an O vacancy near the interface of Al2O3 on Si(001), 1.4 Å into the amorphous Al2O3 from interface 1, the upper (001) face of Si against Al2O3, at a site bonded to 2 Al + 1 Si by TASK (remark: one site in one model; a nearby site is lower; a lower state of another sort isn't counted; the same calculation in HSE06 missed its lab check) -> (+1/0) charge transition level above the Si VBM 0.49 eV
HCl on the AlN(0001) surface with 3/4 ML NH₂ and 1/4 ML NH₃ on the top Al atoms, undissociated, 1.00 molecules/nm² by RPA@PBEsol//r2SCAN+rVV10 (remark: not checked against measurements; the slab has an unscreened polarization field; at best metastable, as a reacted form is lower in r2SCAN+rVV10) -> electronic adsorption energy ΔE_ads, exothermic negative -0.08 eV